Computed values

compound & space group & system & method & remark & result \\
\hline
Ta5Sb4 & I4/m & DFT-r2SCAN optimised crystal structure & LAK + Boltzmann transport with a constant mean free path & the same calculation in r2SCAN missed its lab check & apparent carrier density from the size of the mean Hall coefficient at 295 K 1.47 ×10²² cm⁻³; Hall mobility at 295 K per nm of mean free path 1.64 cm²/(V s) \\
gaseous Bi(NH2)2⁺ & - & singlet, cation of: diamidobismuth & ωB97X-D3(BJ) & - & Bi-N distance (center to ligand) 2.018 Å; N-Bi-N angle 95 degrees \\
the reaction SiF4* → SiF3* + F* on Mo(321) precovered with 16.2 Si per nm² & - & 1.11 nm² cell & RPBE//rev-vdW-DF2 & - & energy of the transition state relative to the gas-phase reactant 1.59 eV \\
two-dimensional CuInP2S6 monolayer of the CuInP2S6 type & - & under +1% biaxial strain, homogeneous polarization switching with fixed lattice constants & HSE06 on r2SCAN+rVV10 geometries & not checked against measurements; not at this method's own saddle & switching barrier 259.30 meV per 10-atom cell \\
the gas-phase dissociative ionization e⁻ + SiCl2(PMe3) → SiCl2⁺ + PMe3 + 2 e⁻ & - & - & CCSD(T)//ωB97X-D3(BJ) & not checked against measurements & thermochemical threshold energy at 0 K 10.68 eV \\
LuNiC2 & Amm2 & - & HSE06 & not checked against measurements; the lattice has imaginary phonons at 295 K in one or more functionals & ballistic conductance per area (across the (001) plane) 0.123 ×10¹⁵ S/m²; ballistic conductance per area (across the (100) plane) 0.585 ×10¹⁵ S/m²; ballistic conductance per area (across the (010) plane) 0.265 ×10¹⁵ S/m²; ballistic conductance per area (across the (110) plane) 0.468 ×10¹⁵ S/m²; ballistic conductance per area (across the (101) plane) 0.508 ×10¹⁵ S/m²; ballistic conductance per area (across the (011) plane) 0.223 ×10¹⁵ S/m² \\
bare Co(0001) slab & - & full inhibitor layer of aniline (bound by aniline → C6H6N* + ½ H2), 1.47 nm² supercell, coverage of 2.0 molecules/nm² & r2SCAN+rVV10 & - & mean length of the N-Co bonds to the surface 2.08 Å; mean length of the C-Co bonds to the surface 2.14 Å; mean Bader charge of a molecule's largest adsorbed fragment -1.03 e; change in the cell's dipole moment from the uninhibited surface (positive if its positive end points outward) 1.50 e Å \\
the (21-33) twin boundary in hcp Os & - & - & r2SCAN + Landauer transport & this method missed its lab check & specific resistance 0.907 fΩ m²; mean electron reflection probability 55.5 %; Landauer conductance per area 0.6123 ×10¹⁵ S/m² \\
bare Cu(111) slab & - & HfCl4 adsorbed on a full inhibitor layer of benzenethiol (bound by PhSH → C6H5S* + ½ H2; 5.4 per nm²), less one molecule per cell,, 1.48 nm² supercell, gas pressure 10 Pa & transition-state theory on optB88-vdW//r2SCAN+rVV10 & not checked against measurements; with estimated vibrations & log10 of the equilibrium fractional coverage by the intact molecule, ignoring reactions (250 °C) -9.1 \\
reaction TiCl* + H* → Ti* + HCl* on Al-terminated γ-TiAl(110) & - & - & rev-vdW-DF2 & this method puts whole depositions too far uphill & reaction energy (each species adsorbed separately) 2.53 eV \\
amorphous form of InGaZnO4 & - & O atom (bonded to 3 In and 1 Ga; 3.30 Å from the defect) at interstitial H (charge -1; as a hydroxyl; nearest metals Zn at 2.2 Å, Ga at 2.4 Å, Ga at 2.6 Å, In at 2.7 Å and Ga at 3.1 Å) & r2SCAN & such values missed their lab check; a learned potential made the glass; the structure isn't a minimum in HSE06; metals trap two of the electrons, and in HSE06 such forms are almost never as stable as charge +1; includes a lasting rearrangement of the glass & quadrupole coupling C_Q of ¹⁷O 2.43 MHz; field-gradient asymmetry η 0.63 \\
gaseous TaCl4(OiPr) & - & name: tetrachloro(isopropoxo)tantalum & ωB97X-D3(BJ) & - & largest Cl-Ta-O angle 116 degrees \\
α-quartz SiO2 & P3221 & vacant silicon site (Va_Si), charge -3, spin 1/2, about C1 symmetry, nucleus: O with 1 Si at 1.57 Å, 2.35 Å from the atom with the most spin & HSE06 & HSE06, which gave the structure, may spread the hole too far & principal ¹⁷O hyperfine value (smallest in size) -77.0 MHz; principal ¹⁷O hyperfine value (middle in size) -77.2 MHz; principal ¹⁷O hyperfine value (largest in size) -204 MHz; core-polarization part of the isotropic ¹⁷O hyperfine coupling 34.8 MHz \\
an isolated pair of neutral Cr and Tl atoms & - & lowest electronic state found, head-on collision, by centre-of-mass energy & scalar-relativistic LDA & not checked against measurements; lacks spin-orbit coupling, which matters here & distance of closest approach (at 1 eV) 2.049 Å; distance of closest approach (at 3 eV) 1.915 Å; distance of closest approach (at 10 eV) 1.686 Å; distance of closest approach (at 30 eV) 1.433 Å; distance of closest approach (at 100 eV) 1.138 Å \\
wurtzite GaN & P63mc & hydrogen–zinc complex (H_i–Zn_Ga), charge 0, C3v symmetry, local vibrational mode: the highest of 3, mainly a stretch of N-H & RPBE at r2SCAN's lattice & - & harmonic wavenumber 3474 cm-1 \\
added In atom in a-Al3O3N & - & defect charge +2, E_F at mid-gap, mean over cells (lowest-energy site in each) & r2SCAN+rVV10 on r2SCAN geometries & not checked against measurements; a learned potential made the glass & solution energy (against bulk In) 1.95 eV; solution energy (against a free In atom) -0.70 eV \\